First-principles data

Task: estimate the DFT (LDA) result for Na4SiGeO6 (Cm, monoclinic) (1 + 1 superlattice).
Answer: average distance from Si to its 4 nearest neighbors 1.645 angstrom and average distance from Ge to its 4 nearest neighbors 1.759 angstrom

Q: What does DFT (LDA) give for CoNi3Si8 (C2/m)?
A: The average distance from Si to its 4 nearest neighbors is 2.306 angstrom.